Calculated properties

| Crystal | System | Theory | Remark | Activation energy from the adsorbed state [eV] | Transition-state energy relative to the separated reactants [eV] | Reverse barrier from the adsorbed products [eV] | Overall kinetic barrier for reaction and desorption (largest cumulative climb between any state and a later one) [eV] |
|---|---|---|---|---|---|---|---|
| α-cristobalite SiO2(101) with single silanols (one OH per surface Si) at 4.9 per nm² | reaction O-Sb(NMe2)2* + H2O + H2O → O-Sb(NMe2)(OH)* + HNMe2 + H2O (co-reactant's ligand exchange; following O-H* + Sb(NMe2)3 → O-Sb(NMe2)2* + HNMe2; the grafted Sb is bonded to one O of the surface), 1.63 nm² simulation cell | HSE06-D3(BJ)//r2SCAN+rVV10 | r2SCAN+rVV10 missed its lab check on barriers | 0.60 | -0.55 | 0.43 | 1.02 |